ClF3 in Pnma by r2SCAN+rVV10 → formation energy -0.73 eV/atom
BeCo2O4 in Fd-3m by r2SCAN+U → formation energy -1.73 eV/atom